Calculated properties

uncoated AlN(10-10) substrate, ordered monolayer of the carboxylic acid C12H22O2 (R-COOH → RCOO* + H*, R = undec-10-enyl, H* on a surface anion) by optB88-vdW on rev-vdW-DF2 geometries (remark: this kind of calculation missed its lab check) -> most stable coverage by energy per molecule (among 2.59, 3.24 and 4.32) 3.24 molecules/nm²
uncoated ZrN(100) substrate, ordered monolayer of the amine C18H39N (R-NH2 → RNH2*, R = octadecyl) by r²SCAN+rVV10 on rev-vdW-DF2 geometries (remark: this kind of calculation missed its lab check) -> most stable coverage by energy per molecule (among 3.18, 3.82 and 4.77) 3.82 molecules/nm²
bare TiC(100), ordered monolayer of the carboxylic acid C5H10O2 (R-COOH → RCOO* + ½ H2, R = butyl) by optB88-vdW on rev-vdW-DF2 geometries (remark: this kind of calculation missed its lab check) -> most stable coverage by energy per molecule (among 3.57, 4.29 and 5.36) 3.57 molecules/nm²
bare Rh(111) surface, ordered monolayer of the sulfonic acid C8H18O3S (R-SO3H → RSO3* + ½ H2, R = octyl) by BEEF-vdW on rev-vdW-DF2 geometries (remark: this kind of calculation missed its lab check) -> most stable coverage by energy per molecule (among 3.22, 4.02 and 4.6) 3.22 molecules/nm²
bare θ-TaN(0001), ending in Ta, ordered monolayer of the carboxylic acid C19H38O2 (R-COOH → RCOO* + ½ H2, R = octadecyl) by r²SCAN+rVV10 on rev-vdW-DF2 geometries (remark: this kind of calculation missed its lab check; at one density or more, a carboxylate has bent over, and binds through its carbon too; at one density or more, a packing with broken molecules is lower, so the layer may not last) -> most stable coverage by energy per molecule (among 3.84, 4.48 and 5.38) 3.84 molecules/nm²
bare tetragonal SrTiO3(001), SrO-ended, ordered monolayer of the alcohol C12H26O (R-OH → RO* + H*, R = dodecyl, H* on a surface anion) by r²SCAN+rVV10 on rev-vdW-DF2 geometries (remark: this kind of calculation missed its lab check) -> grafting density σ with the lower energy per molecule (tested at 3.3 and 4.95) 3.30 molecules/nm²
hydroxylated α-Al2O3(1-102) with 4.1 terminal and 4.1 bridging OH per nm², ordered monolayer of the aminosilane C8H21NSi (O-H* + R-SiMe2(NMe2) → O-SiMe2R* + HNMe2, R = butyl) by BEEF-vdW on rev-vdW-DF2 geometries (remark: this kind of calculation missed its lab check) -> grafting density σ with the lower energy per molecule (tested at 2.05 and 2.74) 2.05 molecules/nm²
bare hexagonal La2O3(0001), ordered monolayer of the carboxylic acid C9H18O2 (R-COOH → RCOO* + H*, R = octyl, H* on a surface anion) by rev-vdW-DF2 (remark: this kind of calculation missed its lab check; at one density or more, includes a rearrangement of the surface) -> most stable coverage by energy per molecule (among 2.99, 3.74 and 4.99) 3.74 molecules/nm²
bare Ir(111) surface, ordered monolayer of the carboxylic acid C7H5F9O2 (R-COOH → RCOO* + ½ H2, R = 1H,1H,2H,2H-perfluorohexyl) by BEEF-vdW on rev-vdW-DF2 geometries (remark: this kind of calculation missed its lab check) -> most stable coverage by energy per molecule (among 2.24, 2.62 and 3.14) 3.14 molecules/nm²
bare Ti(0001) surface, ordered monolayer of the thiol C18H38S (R-SH → RS* + ½ H2, R = octadecyl) by BEEF-vdW on rev-vdW-DF2 geometries (remark: this kind of calculation missed its lab check; r2SCAN+rVV10's magnetism here may be an artefact; at one density or more, without spin, though the layer may be magnetic) -> most stable coverage by energy per molecule (among 3.85, 4.49 and 5.39) 4.49 molecules/nm²
bare Pd(111) surface, ordered monolayer of the carboxylic acid C19H38O2 (R-COOH → RCOO* + ½ H2, R = octadecyl) by optB88-vdW on rev-vdW-DF2 geometries (remark: this kind of calculation missed its lab check; r2SCAN+rVV10's magnetism here may be an artefact) -> most stable coverage by energy per molecule (among 3.81, 4.36 and 5.09) 4.36 molecules/nm²